Simulation summary

Ge3Sn2SiN8 (Pm) was studied in HSE06 (remark: doubtful: it includes the strain energy of another functional's geometry), where its excess enthalpy over a mechanical mixture of P6̄ Ge₃Si₃N₈ and P6̄ Ge₃Sn₃N₈ equals 56.51 meV atom⁻¹.